{"compound": "amorphous In-Ga-Zn-O (In:Ga:Zn = 3:1:2)", "system": "O atom (neighbours Ga at 1.79 Å (which has 4 O), Zn at 1.94 Å (4 O), Zn at 2.05 Å (4 O)), defect-free, melt-quenched sample 4", "method": "r²SCAN ΔSCF", "remark": "not checked against measurements; a learned potential made the glass", "ΔBE(O 1s) relative to the O mean in the defect-free film [eV]": 0.12}
{"compound": "model 2 of an amorphous HfO2 film on amorphous SiO2", "system": "O atom (bonded to 2 Si at 1.59 to 1.65 Å with an angle of 161°; 0.8 Å into the amorphous SiO2 from the interface) in a stack", "method": "PBEsol ΔSCF on HSE06 geometries", "remark": "atoms' shifts narrowly missed their lab check; one small model of the interface; includes this model's interface dipole", "O 1s CLS vs. mean BE inside a-HfO2 [eV]": 1.43, "O 1s binding-energy shift in the initial-state approximation, referenced to the mean line inside the amorphous HfO2 layer [eV]": 0.12, "screening contribution to the O 1s binding energy shift relative to the average in the amorphous HfO2 interior [eV]": 1.31}
{"compound": "Hf0.5Zr0.5O2/SiO2 on a (001)-oriented silicon substrate", "system": "O atom (bonded to 2 Si at 1.64 to 1.65 Å with an angle of 167°; 2.6 Å into the amorphous SiO2 from the Si/SiO2 interface at the channel's lower face) in a stack", "method": "PBEsol ΔSCF on HSE06 geometries", "remark": "atoms' shifts narrowly missed their lab check; one small model of the interface", "O 1s XPS chemical shift referenced to the mean line in the interior of the amorphous SiO2 above the channel [eV]": 0.15, "O 1s initial-state shift with respect to the average binding energy in the interior of the amorphous SiO2 on top of the channel [eV]": 0.33, "O 1s final-state shift vs. the mean peak position inside the a-SiO2 on the channel's top face [eV]": -0.18}
{"compound": "α-Al2O3", "system": "W interstitial, charge 0, atom: O with 4 Al at 1.85 to 2.21 Å and 1 W at 2.20 Å, 2.2 Å from the defect", "method": "r²SCAN ΔSCF", "remark": "such values missed their lab check", "O 1s core-level shift (CLS) referenced to the ideal bulk crystal [eV]": -0.37, "initial-state term of ΔEB(O 1s) (defective minus perfect crystal) [eV]": 0.10, "screening contribution to the O 1s binding-energy shift with respect to the pristine crystal [eV]": -0.47}
{"compound": "amorphous In-Ga-Zn-O (In:Ga:Zn = 10:1:1)", "system": "O atom (neighbours In at 2.11 Å (which has 5 O), In at 2.23 Å (4 O), In at 2.25 Å (5 O), In at 2.34 Å (5 O); 2.09 Å from the defect) at an O vacancy (charge +2; the missing O was bonded to 4 In; nearest metals In at 2.1 Å, In at 2.3 Å, In at 2.7 Å, In at 2.9 Å and In at 3.2 Å)", "method": "HSE06 ΔSCF on r²SCAN geometries", "remark": "not checked against measurements; a learned potential made the glass; without the cell's charged background, about 0.2 eV higher per unit of positive charge", "ΔBE(O 1s) relative to the O mean in the defect-free film [eV]": 0.69}
{"compound": "amorphous Al2O3 film on amorphous In3GaZn2O8", "system": "O atom (bonded to 1 H at 1.01 Å, 1 Zn at 2.05 Å and 2 In at 2.19 to 2.34 Å; bonded to the added H; 4.0 Å into the amorphous In3GaZn2O8 from the interface) at an O vacancy with added 2 H (charge +4; 5.7 Å into the amorphous In3GaZn2O8 from the interface) in a stack", "method": "PBEsol ΔSCF on HSE06 geometries", "remark": "atoms' shifts narrowly missed their lab check; one small model of the interface; includes a wider rearrangement of the stack; the passivant doesn't stay bonded at the defect; the defect has rebonded away from its first site", "ΔEB(O 1s) referenced to the average line position inside the a-In3GaZn2O8 layer without the defect [eV]": 2.00, "initial-state contribution to the O 1s core-level shift relative to the mean line position inside defect-free amorphous In3GaZn2O8 [eV]": 1.54, "screening contribution to the O 1s binding-energy shift with respect to the average inside the a-In3GaZn2O8 without the defect [eV]": 0.46}
{"compound": "monoclinic HfO2(010) between Mo(110) electrodes", "system": "O atom (bonded to 2 Hf at 2.02 to 2.07 Å and 1 Mo at 2.02 Å; 2.1 Å into the monoclinic HfO2(010) from the electrode's outer plane) in a stack", "method": "PBEsol ΔSCF on r²SCAN geometries", "remark": "atoms' shifts narrowly missed their lab check; one small model of the interface; the shift's zero is unsure by a few tenths of an eV", "O 1s XPS chemical shift referenced to the average binding energy of sites 3 to 5.5 Å from the metal in monoclinic HfO2(010) [eV]": -0.79, "initial-state term of the O 1s XPS chemical shift, measured from the mean peak position in monoclinic HfO2(010) at a distance of 3 to 5.5 Å from the metal [eV]": -0.27, "screening-induced part of the O 1s BE shift (total minus initial-state) relative to the mean line 3 to 5.5 Å from the metal in monoclinic HfO2(010) [eV]": -0.52}
{"compound": "monoclinic HfO2", "space_group": "#14", "system": "substitutional Si on the Hf site next to a H interstitial, charge +1, atom: O with 1 H at 0.99 Å, 3 Hf at 2.18 to 2.31 Å and 1 O at 2.69 Å, 1.0 Å from the defect", "method": "HSE06 ΔSCF on r²SCAN geometries", "remark": "such values missed their lab check", "O 1s core-level shift relative to the same site in the perfect crystal [eV]": 1.51, "O 1s core-level shift with respect to the site-averaged pristine bulk value [eV]": 1.77}
{"compound": "alpha-quartz SiO2", "space_group": "#154", "system": "O-site vacancy next to a H interstitial, charge +1, atom: O with 3 Si at 1.77 to 1.82 Å, 1.8 Å from the defect", "method": "HSE06 ΔSCF on r²SCAN geometries", "remark": "such values missed their lab check", "O 1s core-level shift (CLS) referenced to the ideal bulk crystal [eV]": 3.05}
{"compound": "amorphous InGaZnO4 generated with a cooling rate of 3 K/ps", "system": "O atom (neighbours Zn at 1.92 Å (which has 4 O), Zn at 1.94 Å (4 O), Zn at 2.12 Å (4 O), In at 2.12 Å (5 O)), defect-free, melt-quenched sample 4", "method": "HSE06 ΔSCF on r²SCAN geometries", "remark": "not checked against measurements; a learned potential made the glass", "ΔBE(O 1s) relative to the O mean in the defect-free film [eV]": 0.19}
{"compound": "amorphous In-Ga-Zn oxide (In:Ga:Zn = 3:1:1)", "system": "O atom (neighbours Ga at 1.88 Å (which has 4 O), Zn at 2.17 Å (4 O), In at 2.20 Å (6 O), In at 2.23 Å (5 O); 2.69 Å from the defect) at an O vacancy (charge +2; the missing O was bonded to 3 In and 1 Ga; nearest metals Ga at 2.1 Å, In at 2.5 Å, In at 2.5 Å, In at 2.7 Å and In at 3.3 Å)", "method": "LAK ΔSCF on r²SCAN geometries", "remark": "not checked against measurements; a learned potential made the glass; without the cell's charged background, about 0.2 eV higher per unit of positive charge", "ΔBE(O 1s) relative to the O mean in the defect-free film [eV]": 0.59}
{"compound": "amorphous ternary oxide containing indium and zinc in a mole ratio of 1 to 1", "system": "O atom (neighbours Zn at 1.98 Å (which has 4 O), Zn at 1.99 Å (4 O), In at 2.12 Å (6 O), In at 2.38 Å (6 O)), defect-free, melt-quenched sample 3", "method": "r²SCAN ΔSCF", "remark": "not checked against measurements; a learned potential made the glass", "ΔBE(O 1s) relative to the O mean in the defect-free film [eV]": -0.06}